Compound & Space group & Theory & Remark & Result \\
\hline
La₂Ag₂Sn & P4/mbm & DFT-r2SCAN & - & La-5d N(E_F) per eV per La atom 0.93; La-4f N(E_F) per eV per La atom 0.088; Ag-4d N(E_F) per eV per Ag atom 0.048; Sn-5s N(E_F) per eV per Sn atom 0.013; Sn-5p N(E_F) per eV per Sn atom 0.36 \\
PtCu₆Zn & P4/mmm & DFT-r2SCAN & - & Im ε_inter at ħω = 0.5 eV 151; Im ε_inter at ħω = 0.75 eV 83; Im ε_inter at ħω = 1 eV 34; Im ε_inter at ħω = 1.25 eV 20; Im ε_inter at ħω = 1.5 eV 15; Im ε_inter at ħω = 2 eV 12 \\
Mg3Ir2In2 & R-3m & DFT-r2SCAN & - & DOS at the Fermi level 0.42 per eV per atom \\
Zr₂Mn₁₂P₇ & P6̄ & DFT-r2SCAN & - & avg. Bader charge (Zr) 1.66 e; avg. Bader charge (Mn) 0.54 e; avg. Bader charge (P) -1.39 e \\
Cs2KPu3O12 & R-3m & DFT-r2SCAN & - & net magnetic moment μ 0.06 μB/atom \\
LaAg₂Ga₂ & I4/mmm & DFT-r2SCAN & - & plasma energy 5.39 eV; Fermi-surface rms average of v_F 7.02 ×10⁵ m/s; ρ·λ 12.9 ×10⁻¹⁶ Ω m²; lowest free-carrier plasma energy 4.94 eV; highest plasma frequency ω_p in any direction 6.21 eV; ρ_0λ along the best axis 10.1 ×10⁻¹⁶ Ω m² \\
Hf₃MnRu₂ & P4/mmm & DFT-r2SCAN & - & shear modulus μ 94.8 GPa; modulus of elasticity 237 GPa; ν 0.25; ρ_calc 13 g/cc; bulk modulus (K) 159 GPa; universal anisotropy factor A_U 0.16 \\
La6AuTe2 & P-62m & r2SCAN+rVV10 & - & shear modulus μ 27.5 GPa; modulus of elasticity 69.3 GPa; ν 0.26; ρ_calc 7.52 g/cc; bulk modulus (K) 48.5 GPa; universal anisotropy factor A_U 0.19 \\
Sc₂C & P3̄m1 & DFT-r2SCAN & With all its spins parallel, the crystal lies 26 meV per spin above this order in r2SCAN, which is far more than in the model. So its spins don't follow the model, and none of these values can be relied on & average spin moment per Sc atom including induced moments 0.21 μB \\
ScTi₂Co₉ & R3̄m & r2SCAN + SOC & - & magnetic anisotropy constant K 0.90 MJ/m³; MCA energy 0.095 meV per magnetic atom; anisotropy field 2.6 T; magnetic hardness parameter κ 1.23; theoretical limit of the magnetic energy product (BH)_max 150 kJ/m³; spin magnetization 0.87 T \\
CoIrAsO₆ & P3̄1c & r2SCAN+U & - & volume 10.4 Å³/atom \\
Hf₂CuGe₄ & Cmcm & DFT-r2SCAN & metallic, and in good metals electrons carry most of the heat & electronic thermal conductivity LσT at 300 K (Wiedemann–Franz) 28 W m⁻¹ K⁻¹; bulk-to-shear modulus ratio 1.60; speed of longitudinal sound waves 4.82 km/s; transverse sound velocity 2.82 km/s; Debye sound velocity v_D 3.12 km/s; Debye temperature θ_D 363 K; κ_L,min 0.89 W m⁻¹ K⁻¹ \\
Cs₄AuSF & I4mm & r2SCAN+rVV10 & - & EFG V_zz (S) -1.75 ×10²¹ V/m²; quadrupole asymmetry parameter for sulfur 0.00; S quadrupolar coupling constant C_Q (absolute value) 2.93 MHz; highest nuclear quadrupole resonance frequency of sulfur 1.47 MHz; EFG V_zz (F) 1.36 ×10²¹ V/m²; quadrupole asymmetry parameter for fluorine 0.00 \\
C₅H₁₀ & P2₁/c & r2SCAN+rVV10 & - & NN C–H separation 1.09 Å \\
HfNb₂Mo & Immm & DFT-r2SCAN & - & Hf-5d N(E_F) per eV per Hf atom 0.72; Nb-4d N(E_F) per eV per Nb atom 0.99; Mo-4d N(E_F) per eV per Mo atom 0.81 \\
LaMnOTe₂ & C2/m & DFT-r2SCAN & - & unsigned on-site spin magnetic moment (Mn, w/ SOC) 3.95 μB; total spin moment (SOC included) 4.12 μB per formula unit \\
Ca₁₁Zn₄In₉ & Cmmm & DFT-r2SCAN & - & plasma energy 3.73 eV; Fermi-surface rms average of v_F 5.61 ×10⁵ m/s; ρ·λ 22.1 ×10⁻¹⁶ Ω m²; lowest free-carrier plasma energy 1.90 eV; highest plasma frequency ω_p in any direction 5.56 eV; ρ_0λ along the best axis 10.8 ×10⁻¹⁶ Ω m² \\
CsRbV₂Cl₈ & R3̄ & r2SCAN+U+rVV10 & - & ab-plane effective electron mass 19 m0; effective electron mass in the c direction 16 m0 \\
C₁₉H₁₉NO & Cc & r2SCAN+rVV10 & - & CBM effective mass 2.90 m0 \\
VTe₂ & R3m & r2SCAN+rVV10 & - & net magnetic moment μ 0.00 μB/atom \\
Pd₈SbSe₂ & C2/m & DFT-r2SCAN & - & Se 4p electron count per atom (filled states) 4.2; occupied Se 4p band center relative to the Fermi level -4.91 eV \\
Hf₃Rh₂Ga₃ & P6̄2m & DFT-r2SCAN & - & DOS at the Fermi level 0.46 per eV per atom \\
TlHgAlCl₄ & C2/m & r2SCAN+rVV10 & - & distance to the convex hull 92 meV atom⁻¹; cohesion energy 3.10 eV atom⁻¹; ρ_calc 4.03 g/cc; formation energy per atom including spin-orbit coupling -1.331 eV atom⁻¹ \\
TlAg₂SbCl₆ & R3̄ & r2SCAN+rVV10 & - & centre of gravity of the occupied Sb 5s states with respect to the top of the valence band -7.50 eV; Sb 5p electron count per atom (filled states) 1.9; Cl 3p electron count per atom (filled states) 5.5; centre of gravity of the occupied Cl 3p states with respect to the top of the valence band -2.82 eV \\